Calculated properties

- PbInTlCaBr6 (R3, No. 146): r2SCAN hole mass (harmonic mean over directions) 4.296 m_e, shear modulus (Hill average) 5.58 GPa, Young's modulus (Hill average) 15.35 GPa, elastic constant C11 31.86 GPa, elastic constant C12 22.50 GPa, elastic constant C13 16.53 GPa
- Zr2HfSiO8 (I-4): PBEsol hole mass (harmonic mean over directions) 2.041 m_e, highest zone-centre vibration of the computed cell 833.4 cm⁻¹, energy of mixing from ZrHfO4 and ZrSiO4 in the I41/a structure -0.894 meV/atom, shear modulus (Hill average) 36.70 GPa, Young's modulus (Hill average) 104.5 GPa, Poisson's ratio (Hill average) 0.424
- BiSb3O2S4 (Cm, No. 8): r2SCAN (remark: doubtful) hole mass (harmonic mean over directions) 1.023 m_e
- MoBiF6 (R-3): r2SCAN (remark: doubtful) hole mass (harmonic mean over directions) 3.282 m_e
- Au4InTlK2I8 (P222, No. 16): PBEsol (remark: doubtful: two programs disagree under PBEsol) hole mass (harmonic mean over directions) 2.322 m_e
- ZnSiO3 (R3c): HSE06 hole mass (harmonic mean over directions) 2.073 m_e
- CdI2-type calcium iodide, sheet, 1L: MGGAC hole mass (harmonic mean over directions) 0.673 m_e
- RhBiBr6 (C2, No. 5): rVV10 (remark: doubtful) hole mass (harmonic mean over directions) 2.208 m_e
- MgCdS2 (Cm): PBEsol hole mass (harmonic mean over directions) 0.526 m_e, shear modulus (Hill average) 17.74 GPa, Young's modulus (Hill average) 48.43 GPa, Poisson's ratio (Hill average) 0.365, longitudinal speed of sound in a polycrystal 4.859 km/s, transverse speed of sound in a polycrystal 2.241 km/s
- SnTeS4 (C2/m, No. 12), sheet, number of layers: 3: SG4 hole mass (harmonic mean over directions) 0.493 m_e
- Cu2K2SiC3 (I4mm, No. 107): PBEsol hole mass (harmonic mean over directions) 1.000 m_e, highest zone-centre vibration of the computed cell 1945 cm⁻¹, energy of mixing from KCuC2 and KCuSi2 in the P4/mmm structure 143.7 meV/atom
- KBr2 (C2/m, No. 12): PBEsol (remark: doubtful) hole mass (harmonic mean over directions) 2.830 m_e
- ThNa2K2O4 (C2/m, No. 12): rMS-RPBEl (remark: doubtful) hole mass (harmonic mean over directions) 4.202 m_e
- FrLuSe2 (R-3m): r2SCAN+rVV10 hole mass (harmonic mean over directions) 0.425 m_e
- Hg8N4ICl3 (P-3m1): PBEsol hole mass (harmonic mean over directions) 0.637 m_e, shear modulus (Hill average) 10.42 GPa, Young's modulus (Hill average) 29.52 GPa, highest zone-centre vibration of the computed cell 705.1 cm⁻¹, Poisson's ratio (Hill average) 0.417, longitudinal speed of sound in a polycrystal 3.136 km/s
- W4S6TeSe (Pm, No. 6): r2SCAN+rVV10 hole mass (harmonic mean over directions) 0.748 m_e
- Nb2Sr3O8 (R-3m, No. 166): r2SCAN hole mass (harmonic mean over directions) 2.236 m_e
- GeSe (R-3m), sheet, 3 layers: MVS hole mass (harmonic mean over directions) 0.461 m_e
- S (sulphur) (C2/c, No. 15): r2SCAN+D3(BJ) hole mass (harmonic mean over directions) 0.469 m_e, shear modulus (Hill average) 9.59 GPa, Young's modulus (Hill average) 23.67 GPa, Poisson's ratio (Hill average) 0.234 [experiment: S (Fddd): Young's modulus 19.5 GPa; S (amorphous, glassy): Poisson's ratio 0.379 (273 K); S (orthorhombic, Fddd): shear modulus 5.3 GPa (single crystal, 298 K, isotropic average)]
- LiGaS2 (lithium gallium sulfide) (I-42d, No. 122): HSE06 hole mass (harmonic mean over directions) 0.603 m_e
- Cu2SiSe3 (Cmc21): N12 hole mass (harmonic mean over directions) 0.694 m_e
- Mg3Te2Se (Immm, No. 71): HSE12 hole mass (harmonic mean over directions) 0.460 m_e, shear modulus (Hill average) 36.61 GPa, Young's modulus (Hill average) 89.95 GPa, energy of mixing from MgSe and MgTe in the Fm-3m structure 23.88 meV/atom, Poisson's ratio (Hill average) 0.229, longitudinal speed of sound in a polycrystal 4.720 km/s
- MoSeTe (Imm2, No. 44): LDA hole mass (harmonic mean over directions) 1.329 m_e
- Ge2SeTe (P21/m): optPBE-vdW (remark: doubtful: the gap is so narrow that the bands may be inverted) hole mass (harmonic mean over directions) 0.125 m_e